Simulation summary

Formula & Space group & System & experiment & Theory & Result \\
\hline
VMn$_2$As$_{12}$ & C2/c & - & - & GGA-PBE & atomic volume 18.1 Å³/atom \\
rhombohedral indium monoselenide & - & - & smallest direct gap = 1.35 eV (rhombohedral) & GLLB-SC & calculated minimum direct energy gap 1.009 eV \\
SnSSe & - & ultrathin sheet, +1.6% biaxial strain in its plane & - & r²SCAN+rVV10 & calculated minimum direct energy gap 1.729 eV \\
α-quartz germanium dioxide & - & +1.5% uniaxial strain along [1-100], other dimensions held & - & GGA-PBEsol & CBM effective mass 0.41 m₀ \\